Computed values

When O interstitial defect in the vicinity of the monoclinic ZrO2(001)/a-SiO2 interface (2.4 Å into the monoclinic ZrO2 from interface 1, bonded to 1 O at charge +2, bonded to 1 Si + 1 Zr at charge -2) is calculated with r2SCAN (remark: one site in one model; shallow levels aren't counted; includes a wider rearrangement of the stack; the defect moves or rebonds away from this site; its depth differs with its charge), the stable charge with the Fermi level at the VBM of monoclinic ZrO2 is 2 e and the stable charge with the Fermi level at the CBM of monoclinic ZrO2 is -2 e.